Simulation summary

Q: What does PBEsol, with HSE06's band energies give for GaPrLi2S4 [I-42m] (carriers: electrons)?
A: The relative contribution of acoustic phonons to the resistivity for conduction electrons, to the nearest 5 per cent is 5 % and the conduction-band density-of-states mass from the HSE06 band structure is 2.68 mₑ.